Computed values

Q: What does DFT (r2SCAN) give for the Bi_{Nb} defect in beta-diniobium carbide (site fraction 1/18)?
A: The energy of substitution is 4.7 eV.

Q: What does PET-OMAD-S (machine-learned potential) give for the neutral Ti_{i} defect in rhombohedral MoTi7C4 in R3m, rhombohedral (24-atom host supercell, chemical potentials taken from the elemental phases)?
A: The formation enthalpy is 4.2 eV.

Task: estimate the DFT (r2SCAN) result for tetragonal NiPtFe3Mn3 in P4mm, tetragonal.
Answer: DOS within ~0.4 eV of E_F 0.633 states/eV per atom and near-E_F spin polarization -54.16 %

Q: What does optPBE-vdW give for hexagonal CuSrSb in P63/mmc, hexagonal (remark: doubtful: it includes the strain energy of another functional's geometry)?
A: The ΔH_f is -0.7 eV/atom.

Q: What does DFT (r2SCAN) give for hexagonal PbBrI in P-62m, hexagonal?
A: The directionally averaged hole effective mass (harmonic mean) is 0.755 m₀.

Task: estimate the DFT (r2SCAN) result for tetragonal CoRu3V4 in P4/mmm, tetragonal.
Answer: cell volume per atom 13 Å^3/atom

Task: estimate the OFR2 result for monoclinic NbBi2NaO6 in P21/c, monoclinic.
Answer: theoretical band gap 2.5 eV

Q: What does hybrid DFT (HSE06) give for triclinic lanthanum disilicate in P1, triclinic?
A: The lattice parameter a is 6.755 angstrom, the b-axis length is 6.948 angstrom and the lattice parameter c is 6.990 angstrom.

Q: What does vdW-DF3-opt1 give for orthorhombic SnCaSr in Pnma, orthorhombic (remark: doubtful: it includes the strain energy of another functional's geometry)?
A: The ΔH_f is -0.8 eV/atom.

Q: What does DFT (PBEsol) give for monoclinic BiSn2Ag in P21/m, monoclinic?
A: The lattice parameter a is 4.195 angstrom, the b-axis length is 8.636 angstrom, the lattice parameter c is 5.848 angstrom, the density is 9.193 g cm⁻³, the average distance from each atom to its closest neighbor is 2.965 angstrom and the lattice angle β of the conventional cell is 109.1 deg.

Task: estimate the HISS result for the (110) surface of Ca2AgIn in Fm-3m (10.5 Å film).
Answer: theoretical band gap 0.0 eV

Task: estimate the BEEF-vdW result for hexagonal AlYCO in P63mc, hexagonal.
Answer: directionally averaged hole effective mass (harmonic mean) 0.636 m₀

Task: estimate the r2SCAN+D4 result for the neutral N_{i} defect in tetragonal Cu2Sr5O8 in I4/mmm, tetragonal (supercell of 45 atoms).
Answer: total spin magnetic moment of the cell 1 μ_B and highest spin moment of any atom 0.499 μ_B

Task: estimate the DFT (r2SCAN) result for a monoclinic Zn3Ni7(100) slab in C2/m, monoclinic (film 12.4 angstroms in thickness).
Answer: DOS within ~0.2 eV of E_F 0.763 states/eV per atom, near-E_F spin polarization -51.34 % and highest spin moment of any atom 0.703 μ_B

Task: estimate the hybrid DFT (HSE06) result for the neutral V_{Pt} defect in tetragonal ZnCuPt2 in I4/mmm, tetragonal (32-atom host supercell, chemical potentials taken from the elemental phases) (remark: doubtful: it includes the strain energy of another functional's geometry).
Answer: formation enthalpy 1.6 eV

Task: estimate the hybrid DFT (HSE06) result for the (001) surface of AuCu3Al2 in I41/amd (5.7 Å film) (remark: doubtful).
Answer: DOS within ~0.2 eV of E_F 0.210 states/eV per atom

Task: estimate the OFR2 result for monoclinic ZrAg2Sr2Se3S2 in C2/m, monoclinic (remark: doubtful: it includes the strain energy of another functional's geometry).
Answer: Sr2Ag2ZrS5–Sr2Ag2ZrSe5 mixing energy (C2/m endmembers as reference) 6.027 meV atom⁻¹

Q: What does DFT (PBEsol) give for Cu substituting for Ir (6-fold site) in Mn4Ir7Ge6 in Im-3m (1 in 14) (remark: not the ground state)?
A: The energy of substitution is 1.4 eV.

Q: What does DFT (r2SCAN) give for the (001) surface of TiTa5W6 in Immm (6.8 Å film)?
A: The average distance from each atom to its closest neighbor is 2.740 angstrom, the height difference between the highest and lowest nuclei in the film is 4.487 angstrom and the smallest interatomic separation is 2.732 angstrom.

Task: estimate the hybrid DFT (HSE06) result for ZnIn2S4 in P-42m.
Answer: theoretical band gap 2.6 eV
As measured, ZnIn2S4 (phase not stated) has an optical gap of 2.43 eV (powder, direct, hydrothermal microspheres, UV-Vis DRS Tauc plot).

Task: estimate the SOGGA result for a neutral Ga vacancy (site 2 of 2) in CdGa2Se2Te2 in P1 (35-atom cell) (remark: doubtful).
Answer: theoretical largest energy gap near the Fermi level 0.337 eV

Q: What does DFT (r2SCAN) give for trigonal VInMgCl6 in P312, trigonal (remark: doubtful: the run may have ended in a false, metastable or unconverged electronic or spin state)?
A: The DOS within ~0.4 eV of E_F is 0.386 states/eV per atom, the near-E_F spin polarization is 85.70 % and the highest spin moment of any atom is 2.063 μ_B.

Task: estimate the DFT (PBEsol) result for monoclinic Nb4Li4SO7 in Cm, monoclinic.
Answer: directionally averaged hole effective mass (harmonic mean) 0.688 m₀ and LiNbO2–LiNbS2 mixing energy (P63/mmc endmembers as reference) 65.82 meV atom⁻¹

Task: estimate the DFT (r2SCAN) result for the S_{O} defect in cubic CrTiSr2O6 in Fm-3m, cubic (site fraction 1/24).
Answer: DOS within ~0.4 eV of E_F 0.183 states/eV per atom, near-E_F spin polarization 98.88 %, total spin magnetic moment of the cell 8 μ_B and highest spin moment of any atom 1.915 μ_B

Task: estimate the hybrid DFT (HSE06) result for tetragonal Zn5Ag4Hf in P4/mmm, tetragonal.
Answer: theoretical band gap 0.0 eV

Q: What does hybrid DFT (HSE06) give for the neutral V_{Ru} defect (site 1 of 2) in cubic Al16Ru7Ti6 in Fm-3m, cubic (29-atom host supercell, chemical potentials taken from the elemental phases) (remark: doubtful: it includes the strain energy of another functional's geometry)?
A: The formation enthalpy is 1.7 eV.

Q: What does hybrid DFT (HSE06) give for Sc3Pt4In in R-3m?
A: The DOS within ~0.2 eV of E_F is 0.378 states/eV per atom.

Q: What does DFT (PBEsol) give for the neutral Cl_{At} defect in tetragonal PbCs2Cl2At2 in I4/mmm, tetragonal (35-atom host supercell, chemical potentials taken from the elemental phases)?
A: The formation enthalpy is -0.8 eV.

Q: What does DFT (PBEsol) give for Al substituting for Cd in Cd2Sn2AsSb3 in C2 (1 in 8) (remark: doubtful: it includes the strain energy of another functional's geometry)?
A: The energy of substitution is 0.0 eV.

Task: estimate the r2SCAN+rVV10 result for the (001) surface of TiTaO4 in P2/c (5.0 Å film).
Answer: magnetization M 0.2 Bohr magnetons per atom

Task: estimate the WC result for a neutral Ti vacancy (site 1 of 2) in SrPbTi2O6 in P-1 (40-atom cell) (remark: doubtful: the moment doesn't fit the electron count, so bands are partly filled on this k-mesh).
Answer: total spin magnetic moment of the cell 1.003 μ_B and highest spin moment of any atom 0.814 μ_B

Q: What does hybrid DFT (HSE06) give for the (010) surface of YS2 in C2/m (8.5 Å film)?
A: The ionization potential (IP) is 5.6 eV.